First-principles data

Crystal & Space group & Theory & Theoretical band gap [eV] & experimental value \\
\hline
stannite CuZn$_2$GaSe$_4$ & I-42m, no. 121 & HSE06 & 1.80 & - \\
silver copper aluminum telluride (AgCuAl$_2$Te$_4$) & I-4, no. 82 & r2SCANh & 2.18 & - \\
Ca2SnO4 & Pbam & HSE06 & 4.49 & band gap 5.05 eV \\
thallium strontium oxide (Tl$_2$SrO$_4$) & Pnma, no. 62 & HSE06 & 1.18 & - \\